According to r2SCAN on a learned potential's paths, migration of the Ho vacancy in holmium oxyorthosilicate (Ho2SiO5) (space group P21/c) (ion charge: 3, path: the easiest) has a migration energy ΔE_m of 2.40 eV.